Computed values

compound; symmetry; system; method; result
cubic IrNaK2H6; #225; ε_biax = +0.8% in the (110) plane; DSH; theoretical E_gap 5.9 eV
orthorhombic AlBNP; #26; -; GW (G₀W₀@r2SCAN); theoretical smallest valence-to-conduction band gap at the same k-point 2.088 eV
hexagonal Mo2CP; #194; -; DFT-LDA; cell volume per atom 12 Å³/atom
monoclinic BiLaRb2S4; #10; -; r²SCAN; avg. distance from S to its 6 NNs 3.125 angstrom